DFT results

1. gallium zinc oxide (amorphous, 1 Ga per 5 Zn), Zn atom (with a share of the trapped electrons; neighbours O at 2.00, 2.00 and 2.18 Å; nearest metal Zn at 2.41 Å; 2.6 Å from the defect) at interstitial H (charge -1; as a hydroxyl; nearest metals Zn at 2.5 Å, Zn at 2.5 Å, Zn at 2.6 Å, Zn at 2.6 Å and Zn at 3.1 Å): r²SCAN (remark: such values missed their lab check; a learned potential made the glass; metals trap two of the electrons, and in HSE06 such forms are almost never as stable as charge +1; includes a lasting rearrangement of the glass) ⁶⁷Zn quadrupole coupling C_Q (eQV_zz/h) 19.2 MHz, quadrupole asymmetry parameter η 0.34
2. amorphous In-Ga-Zn oxide (In:Ga:Zn = 1:3:6), Zn atom (bonded to 4 O; 3.30 Å from the defect) at an O vacancy (charge +2; the missing O was bonded to 1 Ga and 2 Zn; nearest metals Ga at 1.8 Å, Zn at 2.6 Å, Zn at 3.0 Å, Zn at 3.3 Å and Zn at 3.5 Å): LAK on r2SCAN geometries (remark: such values missed their lab check; a learned potential made the glass; includes a lasting rearrangement of the glass) ⁶⁷Zn quadrupole coupling C_Q (eQV_zz/h) 19.0 MHz
3. InGaZnO4 (amorphous, low density, 5.24 g/cm³), Zn atom (bonded to 4 O; 3.59 Å from the defect) at interstitial H (charge -1; as a hydroxyl; nearest metals Ga at 2.4 Å, Zn at 2.5 Å, Ga at 3.1 Å, Ga at 3.6 Å and Zn at 3.6 Å): r²SCAN (remark: such values missed their lab check; a learned potential made the glass; it may ionize in a larger cell; metals trap two of the electrons, and in HSE06 such forms are almost never as stable as charge +1; includes a lasting rearrangement of the glass) ⁶⁷Zn quadrupole coupling C_Q (eQV_zz/h) 22.0 MHz, quadrupole asymmetry parameter η 0.34
4. a-InGaZnO (In:Ga:Zn = 5:1:3), Zn atom (bonded to 3 O; 3.06 Å from the defect) at an O vacancy holding two H (charge 0; as two H on metals; the missing O was bonded to 2 In and 1 Zn; nearest metals In at 2.1 Å, In at 2.1 Å, Zn at 2.2 Å, In at 3.2 Å and Zn at 3.2 Å): LAK on r2SCAN geometries (remark: such values missed their lab check; a learned potential made the glass) ⁶⁷Zn quadrupole coupling C_Q (eQV_zz/h) 58.3 MHz
5. indium zinc oxide (amorphous, 1 In per 3 Zn), Zn atom (bonded to 4 O at 1.92 to 2.05 Å), quenched, defect-free, sample ID 3: r²SCAN (remark: such values missed their lab check; a learned potential made the glass) ⁶⁷Zn quadrupole coupling C_Q (eQV_zz/h) 27.1 MHz, quadrupole asymmetry parameter η 0.48
6. amorphous In-Zn oxide (In:Zn = 1:5), Zn atom (bonded to 4 O; 2.39 Å from the defect) at interstitial H (charge +1; as a hydroxyl; nearest metals Zn at 2.4 Å, In at 2.8 Å, Zn at 2.8 Å, Zn at 2.8 Å and In at 2.9 Å): LAK on r2SCAN geometries (remark: such values missed their lab check; a learned potential made the glass; includes a lasting rearrangement of the glass) ⁶⁷Zn quadrupole coupling C_Q (eQV_zz/h) 19.0 MHz
7. a-InGaZnO (In:Ga:Zn = 4:1:1), Zn atom (bonded to 4 O; to 5 O without the defect; 2.38 Å from the defect) at interstitial H (charge -1; as a hydroxyl; nearest metals In at 2.3 Å, Zn at 2.4 Å, In at 2.6 Å, In at 2.7 Å and In at 3.4 Å): HSE06 on r2SCAN geometries (remark: such values missed their lab check; a learned potential made the glass; it may ionize in a larger cell; metals trap two of the electrons, and in HSE06 such forms are almost never as stable as charge +1; includes a lasting rearrangement of the glass) ⁶⁷Zn quadrupole coupling C_Q (eQV_zz/h) 29.9 MHz
8. a-InGaZnO (In:Ga:Zn = 2:1:2), Zn atom (bonded to 4 O; to 5 O without the defect; 2.79 Å from the defect) at an O vacancy (charge +2; the missing O was bonded to 2 In and 1 Zn; nearest metals In at 2.3 Å, In at 2.4 Å, Zn at 2.8 Å, In at 2.8 Å and In at 3.1 Å): LAK on r2SCAN geometries (remark: such values missed their lab check; a learned potential made the glass) ⁶⁷Zn quadrupole coupling C_Q (eQV_zz/h) 44.5 MHz
9. indium zinc oxide (amorphous, 1 In per 2 Zn), Zn atom (bonded to 4 O at 1.94 to 2.11 Å), quenched, defect-free, sample ID 2: HSE06 on r2SCAN geometries (remark: such values missed their lab check; a learned potential made the glass) ⁶⁷Zn quadrupole coupling C_Q (eQV_zz/h) 33.8 MHz
10. gallium zinc oxide (amorphous, 1 Ga per 1 Zn), Zn atom (with a share of the trapped electrons; neighbours O at 1.93, 2.08 and 2.14 Å; nearest metal Ga at 2.41 Å; 3.67 Å from the defect) at interstitial H (charge -1; as a hydroxyl; nearest metals Ga at 2.4 Å, Zn at 2.4 Å, Ga at 2.7 Å, Ga at 2.8 Å and Ga at 2.8 Å): LAK on r2SCAN geometries (remark: such values missed their lab check; a learned potential made the glass; metals trap two of the electrons, and in HSE06 such forms are almost never as stable as charge +1; includes a lasting rearrangement of the glass) ⁶⁷Zn quadrupole coupling C_Q (eQV_zz/h) -20.1 MHz, quadrupole asymmetry parameter η 0.47
11. a-InGaZnO (In:Ga:Zn = 3:1:2), Zn atom (bonded to 3 O at 1.86 to 2.18 Å), quenched, defect-free, sample ID 3: LAK on r2SCAN geometries (remark: such values missed their lab check; a learned potential made the glass) ⁶⁷Zn quadrupole coupling C_Q (eQV_zz/h) -45.0 MHz
12. a-InGaZnO (In:Ga:Zn = 1:1:4), Zn atom (bonded to 5 O; 3.70 Å from the defect) at interstitial H (charge -1; as H on metal; nearest metals Zn at 1.7 Å, In at 1.9 Å, Zn at 2.5 Å, In at 2.9 Å and Zn at 3.2 Å): LAK on r2SCAN geometries (remark: such values missed their lab check; a learned potential made the glass; usually not the lowest form at this charge) ⁶⁷Zn quadrupole coupling C_Q (eQV_zz/h) -23.1 MHz
13. gallium zinc oxide (amorphous, 2 Ga per 1 Zn), Zn atom (bonded to 4 O; 2.83 Å from the defect) at interstitial H (charge +1; as a hydroxyl; nearest metals Zn at 2.3 Å, Ga at 2.4 Å, Zn at 2.6 Å, Zn at 2.8 Å and Ga at 3.1 Å): LAK on r2SCAN geometries (remark: such values missed their lab check; a learned potential made the glass) ⁶⁷Zn quadrupole coupling C_Q (eQV_zz/h) -15.3 MHz
14. amorphous In-Ga-Zn oxide (In:Ga:Zn = 5:1:6), Zn atom (bonded to 4 O; 3.49 Å from the defect) at interstitial H (charge +1; as a hydroxyl; nearest metals In at 2.6 Å, In at 2.6 Å, In at 2.7 Å, In at 2.8 Å and Zn at 3.5 Å): LAK on r2SCAN geometries (remark: such values missed their lab check; a learned potential made the glass; includes a lasting rearrangement of the glass) ⁶⁷Zn quadrupole coupling C_Q (eQV_zz/h) 21.2 MHz
15. a-InGaZnO (In:Ga:Zn = 1:1:2), Zn atom (bonded to 5 O at 1.93 to 2.27 Å), quenched, defect-free, sample ID 3: HSE06 on r2SCAN geometries (remark: such values missed their lab check; a learned potential made the glass) ⁶⁷Zn quadrupole coupling C_Q (eQV_zz/h) 15.4 MHz